Simulation summary

Formula	Space group	Case	Theory	Remark	Result
gaseous Ir(NH3)⁺	-	triplet, cation of: ammineiridium	ωB97M-V//ωB97X-D3(BJ)	the singlet is spin-contaminated, so the true gap is probably about twice this	S–T gap E_singlet − E_triplet (without ZPVE) 0.23 eV
gas-phase dissociation TeCl(SMe) → Te(SMe) + Cl	-	-	ωB97M-V//ωB97X-D3(BJ)	not checked against measurements	ΔE_diss(0 K) 2.60 eV
graphite(0001) slab	-	one impact of a neutral 30 eV Ar atom, incident along the normal, on a line that passes 0.08 Å from C at the top and 1.36 Å from C at the top, slab at 0 K, at the moment of the greatest force on the projectile	r2SCAN+rVV10 on r2SCAN geometries	not checked against measurements; one trajectory, not a mean	potential energy with respect to the substrate at rest and the projectile at infinite separation 15.28 eV
bare Cu(111)	-	full inhibitor layer of imidazole (bound by imidazole → C3H3N2* + ½ H2), 1.48 nm² cell, 6.1 molecules per nm²	r2SCAN+rVV10	-	mean C-Cu bond length to the surface 2.06 angstrom; mean N-Cu bond length to the surface 2.04 angstrom; average total Bader charge of the largest chemisorbed fragment of a molecule -0.48 e; change in cell dipole moment relative to the uninhibited surface, positive with the positive end outward 2.22 e Å
(100) facet of HfF₄	-	reaction Hf* + 4 F* + 2 H(Me2amd)(g) → Hf vacancy + HfF2(Me2amd)2(g) + 2 HF(g) (Me2amd = N,N'-dimethylacetamidinate) at a top Hf atom (originally bonded to 6 F), 1.52 nm² supercell	HSE06-D3(BJ)//r2SCAN+rVV10	r2SCAN+rVV10 missed its lab check on which materials etch	energy change of the overall reaction per etched atom 3.75 eV
bare Mo(110)	-	reaction [S]* + Mo(CO)6 → [S]Mo(CO)5* + CO at a full inhibitor layer of benzenethiol (bound by PhSH → C6H5* + S* + ½ H2; 2.0 per nm²), 1.54 nm² cell, gas at 10 Pa	transition-state theory on rev-vdW-DF2//r2SCAN+rVV10	not checked against measurements; an unconfirmed saddle; with estimated vibrations	log10 of the net rate per site in s⁻¹ at 150 °C, for this reaction in the absence of competing ones -4.9; log10 of the net rate per site in s⁻¹ at 250 °C, for this reaction in the absence of competing ones -4.7; log10 of the net rate per site in s⁻¹ at 350 °C, for this reaction in the absence of competing ones -4.5
ClF₃ on hydroxylated rutile SnO₂(110) (4.7 terminal OH, 4.7 bridging OH per nm²)	-	adsorbed as the whole molecule, 0.78 per square nanometre	ωB97M-V//r2SCAN+rVV10	not checked against measurements; depends on the slab's thickness; a bond of the surface opens	adsorption energy, defined as E(adsorbate/surface) − E(surface) − E(free adsorbate) -0.56 eV
h-boron nitride	P6₃/mmc, No. 194	C at the B position	DD-RSH-CAM	-	distance between C and its nearest neighbor N in the +1 charge state 1.36 angstrom; off-center displacement of C (charge state +1) 0.00 angstrom; distance between C and its nearest neighbor N in the 0 charge state 1.40 angstrom; off-center displacement of C (charge state 0) 0.01 angstrom; distance between C and its nearest neighbor N in the -1 charge state 1.48 angstrom; off-center displacement of C (charge state -1) 0.47 angstrom